Calculated properties

Formula & System & Functional & Remark & Activation barrier (from the adsorbed state) [eV] & Transition-state energy (relative to the separated reactants) [eV] & Reverse barrier (from the adsorbed products) [eV] & Overall barrier (largest rise from any state to a later one, desorption included) [eV] \\
\hline
α-cristobalite SiO$_2$(101) surface with a single-silanol density of 4.9 nm⁻² & reaction O-H* + SiMe3(OMe) + MeNH2 → O-SiMe3* + MeOH + MeNH2 (first ligand exchange), periodic surface cell, 1.63 nm² & HSE06-D3(BJ)//r2SCAN+rVV10 & r2SCAN+rVV10 missed its lab check on barriers; the saddle may be that of another motion & 1.23 & -0.49 & 1.15 & 1.34 \\